According to PBEsol, the (11-20) surface of Bi in P63/mmc (10.7 Å film) (remark: doubtful) has a DOS near E_F (about ±0.2 eV) of 0.110 states/eV per atom.
At the SG4 level, HfZr2NbN4 in P4/mmm shows a DOS near E_F (about ±0.2 eV) of 0.321 states/eV per atom.
At the PBEsol level, a film, in (11-20) orientation, of SnAuBa (about 12 Å thick, with Ge for the outermost Sn) shows a DOS near E_F (about ±0.2 eV) of 0.635 states/eV per atom.
According to vdW-DF2, the (001) Ni8Te surface in #139 (7.2 Å film) has a DOS near E_F (about ±0.2 eV) of 1.455 states/eV per atom, a near-E_F spin polarization of -55.74 % and a maximum local spin moment of 0.451 Bohr magnetons.
According to HSE06, the (110) Bi2SnHg surface in #225 (8.1 Å film) (remark: doubtful) has a DOS near E_F (about ±0.2 eV) of 0.498 states/eV per atom.
According to GAM, the (010) ordered W0.5Mo0.5Ge0.5Si1.5 surface in #63 (7.9 Å film) has a DOS near E_F (about ±0.2 eV) of 0.515 states/eV per atom.
At the v2-sregTM level, the (111) surface of CmPd3 in Pm-3m (9.4 Å film) (remark: not the ground state) shows a DOS near E_F (about ±0.2 eV) of 0.364 states/eV per atom, a near-E_F spin polarization of 22.41 % and a maximum local spin moment of 6.675 Bohr magnetons.
According to HSE06, CoRuLaB2 in #119 has a DOS near E_F (about ±0.2 eV) of 0.151 states/eV per atom.
At the OFR2 level, InPd2Y2 in #127 (remark: doubtful) shows a DOS near E_F (about ±0.2 eV) of 0.479 states/eV per atom.
According to BEEF-vdW, AlZnBa2 in #160 has a DOS near E_F (about ±0.2 eV) of 1.121 states/eV per atom and a mean Fermi velocity ⟨v_F⟩ of 2.312 10⁵ m/s.
According to HSE06, AlCu7 in #166 has a DOS near E_F (about ±0.2 eV) of 0.222 states/eV per atom.
At the r²SCAN+D3(BJ)-ATM level, Al2InTi3 in #123 shows a DOS near E_F (about ±0.2 eV) of 0.746 states/eV per atom.